DFT results

We ran r²SCAN on the (101) LaNiZn surface (Pnma, orthorhombic) and found that its r²SCAN adsorption energy of N is -1.37 eV.
We ran r²SCAN on the (010) MnIrB surface (Cmcm, orthorhombic) (slab: large) and found that its r²SCAN adsorption energy of N is -0.38 eV, its r²SCAN adsorption energy of O is 0.16 eV and its nitrogen adsorption energy minus oxygen adsorption energy with the r2SCAN meta-GGA functional is -0.54 eV.
When the (001) Mo6Os7Pt2N3 surface (Cm, monoclinic) (slab: large) is calculated with r²SCAN, the r²SCAN adsorption energy of N is -0.99 eV, the r²SCAN adsorption energy of O is 0.04 eV and the nitrogen adsorption energy minus oxygen adsorption energy with the r2SCAN meta-GGA functional is -1.02 eV.
We ran r²SCAN on Ni7B3 (P6_3mc, hexagonal) (slab: large) (remark: −1.00 eV on another face) and found that its r²SCAN adsorption energy of N is -0.79 eV.